{"formula": "AgSbS2", "sg": "Pnma", "case": "(100) surface, 12.4 Å film", "experimental value": "bulk AgSbS2 (phase not stated): band gap = 1.73 eV", "xc": "HISS", "calculated band gap [eV]": 1.57}
{"formula": "BaGa2Ge2", "sg": "P-3m1", "xc": "DFT (PBEsol)", "calculated band gap [eV]": 0.00}